Simulation summary

BaBOF₃ in P2₁/c, No. 14 | DFT (r2SCAN) | E_form -3.57 eV/atom
BiSeBr in Pnma, No. 62 | HSE06+D3 | E_form -0.60 eV/atom
BaHgGe in P63/mmc | DFT (r2SCAN) | mass per unit volume 7.47 g cm⁻³ | formation energy with respect to competing phases -14 meV atom⁻¹ | cohesive energy of the solid 2.75 eV/atom | Fermi-level density of states 0.13 per eV per atom
AgCoF3 in Pm-3m, start: HSE06 | DFT (HSE06) | E_g (HSE06 starting point for G₀W₀) 2.13 eV